{"compound": "tetragonal FePt2", "space_group": "I4/mmm", "method": "rVV10", "total magnetic moment per atom [μ_B/atom]": 1.17}
{"compound": "(001)-oriented monoclinic InMoO4 surface", "space_group": "P21/c", "system": "3.6-Å-thick slab", "method": "HSE", "total magnetic moment per atom [μ_B/atom]": 0.17}
{"compound": "(001)-oriented monoclinic CoFe2Pt3 surface", "space_group": "P2/m", "system": "13.0-Å-thick slab", "method": "GGA-PBEsol", "total magnetic moment per atom [μ_B/atom]": 1.48}
{"compound": "UAs", "space_group": "Pm-3m", "system": "(110) surface, 7.3 Å film", "method": "HSE", "total magnetic moment per atom [μ_B/atom]": 1.48}
{"compound": "(110)-oriented monoclinic F2Fe surface", "space_group": "C2/m", "system": "3.7-Å-thick slab", "method": "GGA-PBEsol", "remark": "not the ground state", "total magnetic moment per atom [μ_B/atom]": 1.33}
{"compound": "Mn2Pt6Ni", "space_group": "Fmmm", "method": "HSE", "remark": "not the ground state", "total magnetic moment per atom [μ_B/atom]": 1.20}
{"compound": "(010)-oriented orthorhombic Co4NiPt3 surface", "space_group": "Immm", "system": "5.6-Å-thick slab", "method": "r²SCAN", "total magnetic moment per atom [μ_B/atom]": 1.29}
{"compound": "Co3Pd", "space_group": "P-6m2", "method": "optPBE-vdW", "total magnetic moment per atom [μ_B/atom]": 1.31}